Simulation summary

crystal & functional & remark & result \\
\hline
film of SiGe(110) (F$\bar{4}$3m) on ruthenium monosilicide (110) (P2$_{1}$3) & r²SCAN+rVV10 with HSE06 band edges & - & barrier height for holes going from SiGe to RuSi 0.00429 eV; barrier height for electrons going from RuSi to SiGe 0.316 eV \\
P42/mnm TiO2(100) on P212121 BaGeO3(001) & r²SCAN+rVV10 with HSE06 band edges & - & barrier height for holes going from TiO$_{2}$ to BaGeO$_{3}$ 1.47 eV; barrier height for electrons going from BaGeO$_{3}$ to TiO$_{2}$ -0.657 eV \\
film of silver molybdate (110) (Fd$\bar{3}$m) on osmium monosilicide (110) (P2$_{1}$3) & r²SCAN+rVV10 with HSE06 band edges & - & barrier height for holes going from Ag$_{2}$MoO$_{4}$ to OsSi -2.09 eV; barrier height for electrons going from OsSi to Ag$_{2}$MoO$_{4}$ 0.610 eV \\
film of phosphorus(010) (Cmce) on tin selenide (100) (Pnma) & r²SCAN+rVV10 with HSE06 band edges & - & barrier height for holes going from P to SnSe 0.0864 eV; barrier height for electrons going from SnSe to P -0.503 eV \\
film of Mg$_{4}$Nb$_{2}$O$_{9}$(0001) (P$\bar{3}$c1) on indium monoselenide (0001) (P6$_{3}$/mmc) & r²SCAN+rVV10 with HSE06 band edges & - & barrier height for holes going from Mg$_{4}$Nb$_{2}$O$_{9}$ to InSe -1.46 eV; barrier height for electrons going from InSe to Mg$_{4}$Nb$_{2}$O$_{9}$ 2.66 eV \\
Pnma LaLuO3(100) on Fd-3m ZnGa2O4(110) & r²SCAN+rVV10 with HSE06 band edges & - & barrier height for holes going from LaLuO$_{3}$ to ZnGa$_{2}$O$_{4}$ 0.139 eV; barrier height for electrons going from ZnGa$_{2}$O$_{4}$ to LaLuO$_{3}$ 2.28 eV \\
film of gadolinium indate (11$\bar{2}$0) (P6$_{3}$cm) on scandium oxysulfide (0001) (P6$_{3}$/mmc) & r²SCAN+rVV10 with HSE06 band edges & 4f levels left out & barrier height for holes going from GdInO$_{3}$ to Sc$_{2}$O$_{2}$S -1.42 eV; barrier height for electrons going from Sc$_{2}$O$_{2}$S to GdInO$_{3}$ -1.12 eV \\
Fm-3m Li3Sb(110) on F-43m InSb(110) & r²SCAN+rVV10 with HSE06 band edges & - & barrier height for holes going from Li$_{3}$Sb to InSb 0.0395 eV \\
film of sodium fluoride (100) (Fm$\bar{3}$m) on barium hexafluorosilicate (11$\bar{2}$0) (R$\bar{3}$m), fit 2 & r²SCAN+rVV10 with HSE06 band edges & - & barrier height for holes going from NaF to BaSiF$_{6}$ 1.00 eV; barrier height for electrons going from BaSiF$_{6}$ to NaF -0.475 eV \\
film of magnesium oxide (100) (Fm$\bar{3}$m) on magnesium selenide (100) (Fm$\bar{3}$m) & r²SCAN+rVV10 with HSE06 band edges & - & barrier height for holes going from MgO to MgSe -1.57 eV; barrier height for electrons going from MgSe to MgO 2.58 eV \\
film of rubidium fluoride (100) (Fm$\bar{3}$m) on cesium fluoride (100) (Fm$\bar{3}$m), fit 2 & r²SCAN+rVV10 with HSE06 band edges & - & barrier height for holes going from RbF to CsF 0.0404 eV; barrier height for electrons going from CsF to RbF 0.437 eV \\
R-3m Ba3P2O8(0001) on R-3m Sr3P2O8(0001) & r²SCAN+rVV10 with HSE06 band edges & - & barrier height for holes going from Ba$_{3}$P$_{2}$O$_{8}$ to Sr$_{3}$P$_{2}$O$_{8}$ 0.106 eV; barrier height for electrons going from Sr$_{3}$P$_{2}$O$_{8}$ to Ba$_{3}$P$_{2}$O$_{8}$ -0.370 eV \\